| Formula | Space group | Theory | Remark | Energy of mixing from Na2AlScTe4 and Na2AlScSe4 in the P2/m structure [meV/atom] |
|---|---|---|---|---|
| Na4Al2Sc2Te3Se5 | Cm | B3PW91 | doubtful: it includes the strain energy of another functional's geometry | 22.54 |